First-principles data

When GeBrF5 (C2/c) is calculated with r2SCAN+rVV10, the net spin moment is 0.0 Bohr magnetons per atom.

When La2Th (R-3m) is calculated with r2SCAN meta-GGA, the net spin moment is 0.0 Bohr magnetons per atom.

We ran r2SCAN meta-GGA on RbKCoH5 (Pmmm) and found that its net spin moment is 0.0 Bohr magnetons per atom.

When Sr2GaHf2N5 (P3m1) is calculated with r2SCAN meta-GGA, the net spin moment is 0.0 Bohr magnetons per atom.

When ThTe5 (P4/mcc) is calculated with r2SCAN+rVV10, the net spin moment is 0.0 Bohr magnetons per atom.

We ran r2SCAN meta-GGA on TlSeH (Cmc21) and found that its net spin moment is 0.0 Bohr magnetons per atom.

We ran r2SCAN+U on Li3CoF5 (P21/c) (remark: the magnetic order is undecided) and found that its net spin moment is 0.0 Bohr magnetons per atom.

When Pd2B (Pnnm) is calculated with r2SCAN+rVV10, the net spin moment is 0.0 Bohr magnetons per atom.

When ZrTiNbAs (Cmcm) is calculated with r2SCAN meta-GGA, the net spin moment is 0.0 Bohr magnetons per atom.

We ran r2SCAN+rVV10 on K4Po3 (P63/mmc) and found that its net spin moment is 0.0 Bohr magnetons per atom.

We ran r2SCAN+D4 on Nb2TeSeCl2 (P3m1) and found that its net spin moment is 0.0 Bohr magnetons per atom.

We ran r2SCAN+rVV10 on Zn4AsTe2Br (I-4) and found that its net spin moment is 0.0 Bohr magnetons per atom.

We ran HSE06 hybrid DFT on chalcopyrite AgAlS2 (I-42d) and found that its net spin moment is 0.0 Bohr magnetons per atom.

When K3Ag3Sb2 (R-3m) is calculated with r2SCAN+rVV10, the net spin moment is 0.0 Bohr magnetons per atom.

When kesterite-type CZTS is calculated with r2SCAN meta-GGA, the net spin moment is 0.0 Bohr magnetons per atom.

We ran r2SCAN+rVV10 on AgNb2O4Br3 (Cmm2) and found that its net spin moment is 0.0 Bohr magnetons per atom.

We ran r2SCAN+rVV10 on AlGeI4Br2 (I-42m) and found that its net spin moment is 0.0 Bohr magnetons per atom.

We ran rVV10 on tin antimonide (SnSb) (P-3m1) and found that its net spin moment is 0.0 Bohr magnetons per atom.

We ran r2SCAN meta-GGA on Sr2Be2AsP3 (Imm2) and found that its net spin moment is 0.0 Bohr magnetons per atom.

When Ca3Rh4Sn4 (I-43m) is calculated with r2SCAN meta-GGA, the net spin moment is 0.0 Bohr magnetons per atom.

We ran r2SCAN+rVV10 on NaPa3O8 (Pm) and found that its net spin moment is 0.0 Bohr magnetons per atom.

We ran r2SCAN meta-GGA on LaAcO2F2 (P-4m2) and found that its net spin moment is 0.0 Bohr magnetons per atom.

We ran r2SCAN+D4 on mercuric iodide (HgI2) (Pna21) and found that its net spin moment is 0.0 Bohr magnetons per atom.

We ran r2SCAN meta-GGA on Nb2Ni3S8 (Pbam) and found that its net spin moment is 0.0 Bohr magnetons per atom.